Simulation summary

## Ti4AuIn3 (P4/mmm), in the Zr4AuIn3 lattice
PBEsol results
density of states within about 0.2 eV of the Fermi level: 1.044 states/eV per atom

## Mo5PtAl2 (P-4m2)
r2SCAN-L results
density of states within about 0.2 eV of the Fermi level: 0.740 states/eV per atom

## SrZnSi (P6_3/mmc), in the BaZnSi lattice
PBEsol+SOC results
density of states within about 0.2 eV of the Fermi level: 0.338 states/eV per atom

## TiV2N (P4/nmm)
r²SCAN results
density of states within about 0.2 eV of the Fermi level: 0.741 states/eV per atom

## Hf2MnIr (Fm-3m)
PBEsol results
density of states within about 0.2 eV of the Fermi level: 0.277 states/eV per atom
shear modulus (Hill average): 93.19 GPa
Young's modulus (Hill average): 243.5 GPa
elastic constant C11: 373.6 GPa
elastic constant C12: 127.6 GPa
elastic constant C44: 77.31 GPa

## NbWSe2Te2 (P-6m2)
rVV10 results
density of states within about 0.2 eV of the Fermi level: 0.763 states/eV per atom

## P4Te3 (R-3m)
r²SCAN results
remark: doubtful: it relaxed to a cell whose proportions differ from the given one's by over 8%
density of states within about 0.2 eV of the Fermi level: 0.130 states/eV per atom
shear modulus (Hill average): 16.36 GPa
Young's modulus (Hill average): 40.66 GPa
elastic constant C11: 106.1 GPa
elastic constant C12: 42.70 GPa
elastic constant C13: 25.30 GPa

## Ti2VSn (P4/mmm)
MS-B86bl results
density of states within about 0.2 eV of the Fermi level: 0.761 states/eV per atom
mean Fermi velocity: 3.146 10⁵ m/s

## SrCaAu2Ga2 (P-3m1)
HSE06 results
density of states within about 0.2 eV of the Fermi level: 0.437 states/eV per atom

## V2SSeTe2 (P3m1)
LDA results
density of states within about 0.2 eV of the Fermi level: 0.860 states/eV per atom
spin polarisation near the Fermi level: -3.58 %
largest spin moment on one atom: 0.370 μB

## Sc3As2S (Immm), (100) in-plane biaxial strain of -3%
PBEsol results
remark: doubtful: the average over energy may be far from the value at the Fermi level itself, and can even change the other way
density of states within about 0.2 eV of the Fermi level: 0.287 states/eV per atom

## phi-AgIn2 (I4/mcm), biaxially strained by -4.5% in the (110) plane, cell otherwise fixed
HISS results
density of states within about 0.2 eV of the Fermi level: 0.252 states/eV per atom
energy relative to the unstrained cell: 42.39 meV/atom
mean in-plane stress, positive in tension: -8.025 GPa

## AgLaZnIn2 (I-4m2)
HSE06 results
density of states within about 0.2 eV of the Fermi level: 0.353 states/eV per atom

## Ti3RuCu4 (P4/mmm)
AM05 results
density of states within about 0.2 eV of the Fermi level: 0.554 states/eV per atom
largest spin moment on one atom: 0.010 μB

## V3Cu5 (Amm2)
PBEsol results
remark: doubtful
density of states within about 0.2 eV of the Fermi level: 0.919 states/eV per atom
spin polarisation near the Fermi level: -15.64 %
largest spin moment on one atom: 1.150 μB

## Ti4C3N (Pm-3m)
rev-vdW-DF2 results
density of states within about 0.2 eV of the Fermi level: 0.227 states/eV per atom

## Au3GaBi2 (I4/mmm), in the Au3SnBi2 lattice
OFR2 results
remark: doubtful
density of states within about 0.2 eV of the Fermi level: 0.452 states/eV per atom

## zirconium(IV) sulfide (P6_3mc), in the VS2 lattice
rVV10 results
density of states within about 0.2 eV of the Fermi level: 0.288 states/eV per atom

## NbNiPt (C2/c), (001) in-plane biaxial strain of +1.5%
LDA results
density of states within about 0.2 eV of the Fermi level: 0.718 states/eV per atom

## TaMo2 (Cmcm)
r²SCAN results
density of states within about 0.2 eV of the Fermi level: 0.431 states/eV per atom

## In5N2PAs2 (R3m), +2.4% biaxial strain in the (0001) plane, other dimensions held
r²SCAN results
density of states within about 0.2 eV of the Fermi level: 0.078 states/eV per atom
energy relative to the unstrained cell: 12.71 meV/atom
mean in-plane stress, positive in tension: 3.590 GPa

## CaLaIn4 (Imm2), -2% uniaxial strain along [100]
r²SCAN results
density of states within about 0.2 eV of the Fermi level: 0.495 states/eV per atom
energy relative to the unstrained cell: 2.478 meV/atom
uniaxial stress, positive in tension: -1.463 GPa

## Cd6Si2N (Fm-3m)
r2SCAN-L results
density of states within about 0.2 eV of the Fermi level: 0.370 states/eV per atom

## Y4AgZn (P4/mmm)
PBEsol results
density of states within about 0.2 eV of the Fermi level: 1.422 states/eV per atom
shear modulus (Hill average): 27.93 GPa
Young's modulus (Hill average): 71.62 GPa
elastic constant C11: 79.44 GPa
elastic constant C12: 43.13 GPa
elastic constant C13: 41.90 GPa